formula & symmetry & system & functional & remark & result \\
\hline
Al$_6$C$_3$N$_2$ & No. 166 & W$_{\mathrm{Al}}$ (next to 1 N), substituted fraction x = 1/24 & N12 & - & computed energy gap between occupied and unoccupied states 0.000 eV \\
Br2 Cl2 Pt1 & P-1, no. 2 & Te atom occupying a Br lattice site, 1 of 14 replaced & HSE06+D3(BJ) & - & computed energy gap between occupied and unoccupied states 1.420 eV; net μ$_{spin}$ per cell 1 μB; largest local spin magnetic moment μ$_{spin}$ 0.516 μB \\
CrAgSrSe$_3$ & No. 11 & neutral Se$_{\mathrm{Ag}}$, supercell of 24 atoms & r2SCANh & doubtful: the moment doesn't fit the electron count, so bands are partly filled on this k-mesh & computed energy gap between occupied and unoccupied states 0.000 eV; net μ$_{spin}$ per cell 12 μB; largest local spin magnetic moment μ$_{spin}$ 3.320 μB \\
Ga3Al4N7 & R3m & P substituting for N (site 7 of 7), 14.3% P & DFT-HSE06 & - & computed energy gap between occupied and unoccupied states 0.000 eV \\